Simulation summary

SiO₂(101) (α-cristobalite, 4.9 single silanols/nm²), band of the wag of NH2 bonded to Hf (one mode per cell) at the reacting site after the step O-HfBr3* + NH3 → O-HfBr2(NH2)* + HBr (earlier: HfBr4 binds at O-H and loses Br as HBr), lateral cell size 1.6 nm²
functional: HSE06-D3(BJ)
remark: not checked against measurements; the product may have lower forms; less sure, as it couples to atoms that were held
IR band intensity per simulation cell (electric field along the surface normal): 32 km/mol